First-principles data

Crystal	System	Functional	Remark	Result
amorphous InGaZnO4 cooled from the melt at 270 K/ps	Zn atom (bonded to 4 O; 3.35 Å from the defect) at interstitial H (charge -1; as H on metal; nearest metals Zn at 1.6 Å, Ga at 2.4 Å, Ga at 2.6 Å, Zn at 3.3 Å and Zn at 3.4 Å)	DFT-r2SCAN	such values missed their lab check; a learned potential made the glass; usually not the lowest form at this charge; includes a lasting rearrangement of the glass	⁶⁷Zn C_Q 21.6 MHz; quadrupole asymmetry parameter η 0.34
amorphous mixed oxide of indium, gallium and zinc in the atomic proportions 1:3:6	Zn atom (bonded to 4 O; 2.98 Å from the defect) at an O vacancy (charge +2; the missing O was bonded to 1 In and 2 Zn; nearest metals In at 2.1 Å, Zn at 2.3 Å, Zn at 3.0 Å, Ga at 3.3 Å and Zn at 3.4 Å)	LAK on r2SCAN geometries	such values missed their lab check; a learned potential made the glass	⁶⁷Zn C_Q 15.8 MHz
amorphous In-Ga-Zn oxide (In:Ga:Zn = 1:1:2)	Zn atom (bonded to 4 O at 1.92 to 2.06 Å), defect-free, quenched sample 5	LAK on r2SCAN geometries	such values missed their lab check; a learned potential made the glass	⁶⁷Zn C_Q 29.9 MHz
amorphous mixed oxide of indium, gallium and zinc in the atomic proportions 5:1:6	Zn atom (bonded to 5 O at 2.00 to 2.14 Å), undefected host, quenched structure no. 4	LAK on r2SCAN geometries	such values missed their lab check; a learned potential made the glass	⁶⁷Zn C_Q -12.7 MHz
amorphous In-Zn oxide (In:Zn = 1:1)	Zn atom (bonded to 4 O; 2.54 Å from the defect) at an O vacancy holding two H (charge +2; as one H on metal and a hydroxyl; the missing O was bonded to 3 In and 1 Zn; nearest metals Zn at 1.9 Å, In at 2.2 Å, In at 2.2 Å, In at 2.7 Å and Zn at 3.3 Å)	HSE06 on r2SCAN geometries	such values missed their lab check; a learned potential made the glass; the structure isn't a minimum in HSE06	⁶⁷Zn C_Q 10.0 MHz
a-GaZnO (Ga:Zn = 1:5)	Zn atom (bonded to 4 O; 3.73 Å from the defect) at an O vacancy holding one H (charge -1; as H on metal; the missing O was bonded to 4 Zn; nearest metals Zn at 1.7 Å, Zn at 2.1 Å, Zn at 2.2 Å, Zn at 2.7 Å and Ga at 3.1 Å)	HSE06 on r2SCAN geometries	such values missed their lab check; a learned potential made the glass; it may ionize in a larger cell; metals trap two of the electrons, and in HSE06 such forms are almost never as stable as charge +1	⁶⁷Zn C_Q 32.8 MHz
amorphous mixed oxide of indium, gallium and zinc in the atomic proportions 1:1:4	Zn atom (bonded to 4 O; 2.40 Å from the defect) at interstitial H (charge +1; as a hydroxyl; nearest metals Zn at 2.3 Å, Zn at 2.4 Å, Zn at 2.4 Å, In at 2.5 Å and Zn at 2.6 Å)	DFT-r2SCAN	such values missed their lab check; a learned potential made the glass; includes a lasting rearrangement of the glass	⁶⁷Zn C_Q 21.1 MHz; quadrupole asymmetry parameter η 0.41
amorphous In-Ga-Zn oxide (In:Ga:Zn = 3:1:1)	Zn atom (bonded to 3 O and 1 H; to 4 O without the defect; 2.05 Å from the defect) at an O vacancy holding two H (charge +2; as one H on metal and a hydroxyl; the missing O was bonded to 2 In and 2 Zn; nearest metals In at 2.0 Å, Zn at 2.2 Å, In at 2.4 Å, Zn at 2.7 Å and Zn at 3.1 Å)	LAK on r2SCAN geometries	such values missed their lab check; a learned potential made the glass	⁶⁷Zn C_Q 36.8 MHz